Simulation summary

According to the learned potential PET-MAD (on structures that it relaxed and DFT didn't), titanium molybdenum hydride (TiMoH₃) (P4/nmm) (ion: H, by: vacancy) has a migration barrier for H by vacancies, by a learned potential of 0.38 eV.